DFT results

We ran HSE06 hybrid DFT on rhombohedral Ag3AuTeSe (R3, no. 146) (biaxially strained by -0.8% in the (0001) plane) (remark: without LO-TO splitting) and found that its top optical phonon is 199 cm-1.